{"formula": "hexagonal La2O3", "case": "Al dopant on a La site adjacent to a missing O atom, charge -2, spin 1, on the O site with 4 La at a mean 2.39 Å, about C1 symmetry, nucleus: La with 6 O at 2.38 to 2.84 Å, with the most spin", "xc": "PBEsol on HSE06 geometries", "remark": "the ground state is unsure; probably depends on the cell's size", "integrated spin magnetization in the atom's Voronoi volume [electrons]": 0.167}
{"formula": "the aqueous cleavage of the Zr-O bond of Zr(OH)F2-OZr(OH)3 (a cluster model of ZrO2) by HCl", "case": "3 further explicit waters, etchant at 1 mol/L, its parts already together, a path on which the metal first binds the new group", "xc": "r2SCAN-D4/SMD//B3LYP-D4", "remark": "this method missed its lab check; includes the metal's uptake of water; the metal may hold too few waters; forms with a further bridge, which can be much lower, were left out", "reactant-complex free energy at 25 °C, referenced to the free reactants [kJ mol⁻¹]": -95.1, "Gibbs free energy of the first transition state (Zr-Cl bond formation) relative to the separated reactants at 25 °C [kJ mol⁻¹]": -76.2, "relative Gibbs energy ΔG of the intermediate (bond uncleaved, incoming non-water group bound to the metal, 25 °C, separated reactants as zero) [kJ mol⁻¹]": -115.2, "G(TS2) − G(separated reactants) for the Zr–O bond-breaking step at 25 °C [kJ mol⁻¹]": -67.3, "ΔGPC relative to isolated reactants (T = 25 °C) [kJ mol⁻¹]": -82.4}
{"formula": "Si(111), with one OH on each top Si atom", "case": "ordered monolayer of the aminosilane C8H21NSi (O-H* + R-SiMe2(NMe2) → O-SiMe2R* + HNMe2, R = butyl), grafting density 3.13 molecules/nm², 2 per simulation cell", "xc": "optB88-vdW on rev-vdW-DF2 geometries", "remark": "this kind of calculation missed its lab check; such changes were mostly too negative", "surface-dipole contribution to the work function change on coating (vacuum-level step, no band bending) [eV]": -0.39}
{"formula": "Ir(111) precovered with 3.7 N/nm², with cyclo[CCH2CH2CHCHCH2CH2CH] adsorbed", "case": "cell cross-section 1.61 nm^2", "xc": "rev-vdW-DF2", "remark": "this method missed its lab check on clean surfaces; the clean surface's cell may differ in width", "adsorption energy relative to that on the clean surface (positive = destabilized) [eV]": 0.28}
{"formula": "galena (PbS)", "case": "Si dopant on a Pb site", "xc": "HSE06", "remark": "this method missed its lab check", "most positive stable charge state [e]": 2, "lowest charge state that is stable [e]": 0.00}
{"formula": "vacancy-compensated C-doped tetragonal HfO2 (P42/nmc), with C on 3.12% of anion sites and vacancies on 3.12% of O sites", "case": "Hf32C2O60 supercell, zero stress", "xc": "HSE06", "remark": "not checked against measurements; the tetragonal cell is distorted, and is tetragonal only on average", "calculated VBM–CBM gap (counting any defect levels) [eV]": 3.66}
{"formula": "m-ZrO2", "case": "Sc dopant on a Zr site adjacent to a missing O atom, charge +2, spin 1/2, on the O site with 3 Zr at a mean 2.09 Å, about C1 symmetry, nucleus: Zr with 6 O at 2.03 to 2.26 Å, 3.61 Å from the atom with the most spin", "xc": "PBEsol on HSE06 geometries", "remark": "the isotropic part is numerically unsure by about 3 MHz; the isotropic part lacks core polarization", "⁹¹Zr Fermi contact term A_iso [MHz]": 3.09}
{"formula": "amorphous In-Ga-Zn oxide (In:Ga:Zn = 1:1:4)", "case": "O atom (bonded to 1 In and 2 Zn; to 2 In and 2 Zn without the defect; 1.70 Å from the defect) at interstitial H (charge +1; as a hydroxyl; nearest metals Zn at 2.4 Å, In at 2.5 Å, Zn at 2.5 Å, In at 2.6 Å and Zn at 2.7 Å)", "xc": "LAK on r2SCAN geometries", "remark": "such values missed their lab check; a learned potential made the glass; includes a lasting rearrangement of the glass", "electric quadrupole coupling constant C_Q of the O-17 nucleus [MHz]": 2.75}
{"formula": "AlN", "case": "Si dopant on an Al site adjacent to a missing N atom, charge +1, spin 1/2, about Cs symmetry, nucleus: Si with 3 N at 1.79 to 1.80 Å, part of the defect and with the most spin", "xc": "DD-PBE0 on HSE06 geometries", "integrated spin magnetization in the atom's Voronoi volume [electrons]": 0.343}
{"formula": "trigonal Ta2N", "sg": "#162", "case": "Ir dopant on a N site, most favorable crystallographically distinct site, rich conditions limited only by the pure elements or spontaneous vacancies, no other intermetallics or compounds included", "xc": "r2SCAN", "remark": "not checked against measurements", "Ir impurity formation energy in the Ta-rich limit, referenced to bulk Ir [eV]": 4.13, "Ir impurity formation energy in the N-rich limit, referenced to bulk Ir [eV]": 7.21}
{"formula": "reaction Mo((CH3)3CN)2(CH3NCH2)(N(CH3)2)* → Mo((CH3)3CN)2(N(CH3)2)* + CH3NCH2* on Mo/Si-terminated tetragonal MoSi2(110)", "xc": "harmonic transition-state theory on RPBE//rev-vdW-DF2", "remark": "the barrier may be too low, as DFT didn't follow the whole path", "log10(k1/s⁻¹), forward step, T = 200 °C": 11.9, "log10(k1/s⁻¹), forward step, T = 300 °C": 12.1, "log10(k1/s⁻¹), forward step, T = 400 °C": 12.3, "log10 of the reverse rate constant in s⁻¹ at 300 °C, per site at unit coverages": -2.4}
{"formula": "hydroxylated m-HfO2(-111) with 2.3 terminal and 2.3 bridging OH groups per nm²", "case": "band of the antisymmetric S-O stretch of O bonded to Hf and S (one mode per cell) at the reacting site after the step OH* + MeSO3H → O3SMe* + H2O, supercell cross-section 1.3 nm²", "xc": "rev-vdW-DF2", "remark": "the product may have lower forms", "d_avg of the bonds involved in the stretching mode [Å]": 1.495}